First-principles data

BEEF-vdW predicts that ruthenium(VIII) oxide [C2/c] (+1% biaxial strain in the (001) plane) has a volume of 18 Å³ per atom. AK13 predicts that beryllium mercury sulfide (BeHg3S4) [P-43m] has a mean electron effective mass of 0.21 electron masses. BLYP gives HfPtSi [P-62m] a formation energy of -0.9 eV per atom. HSE gives molybdenum cobalt gallium carbide (MoCoGaC) [P-6m2] (remark: without LO-TO splitting) a highest zone-center phonon frequency of 615 cm⁻¹.